First-principles data

| formula | functional | remark | largest Rh-Cl bond length inside the adsorbate [Å] |
|---|---|---|---|
| Rh(CH3C(CH2)CH3)Cl2 adsorbed on Al/Rh-terminated RhAl(110) | rev-vdW-DF2 | some starts fell apart, so it may be short-lived | 2.42 |